orthorhombic Al4PAs2Sb in Amm2, no. 38 | LDA | computed E_g 0.6 eV
orthorhombic SnSi5Ge6 in Pmm2, no. 25, -0.75% uniaxial strain along [010] | PBEsol | computed E_g 0.2 eV
zinc-blende SiGe, +0.5% biaxial strain in the (001) plane | r2SCAN | computed E_g 0.7 eV; vs experiment: Si0.5Ge0.5 (alloy, amorphous): optical gap = 1.45 eV (film, hydrogenated a-Si,Ge:H, about 50 at.% Ge, glow discharge, Tauc plot)
CoAg2Cu in P-6m2, +1% biaxial strain in the (0001) plane, other dimensions held | WC | computed E_g 0.0 eV
trigonal GeSi3C4 in P3m1, no. 156, -1.5% biaxial strain in the (0001) plane, other dimensions held | HSE06@PBE | computed E_g 2.8 eV
trigonal HgZnS2 in P3m1, no. 156, +3% biaxial strain in the (11-20) plane, other dimensions held | r2SCAN (remark: doubtful: the gap is so narrow that the bands may be crossed or inverted) | computed E_g 0.1 eV
rhombohedral BiFeO3 | HSE06 | computed E_g 3.4 eV
monoclinic Pd3Ni5 in Pm, no. 6, -1.2% biaxial strain in the (001) plane | AM05 | computed E_g 0.0 eV
ZrPdPb2 in P4/nmm | vdW-DF-cx | computed E_g 0.0 eV
tetragonal Ba2HfO4 in I4/mmm, no. 139 | HSE06 | computed E_g 4.9 eV
monoclinic ZnP2O6 in Cc, no. 9, -1% biaxial strain in the (001) plane | PBE | computed E_g 5.0 eV
rhombohedral Zr2Ta3C5 in R-3m, no. 166, -1.2% biaxial strain in the (0001) plane | PBEsol | computed E_g 0.0 eV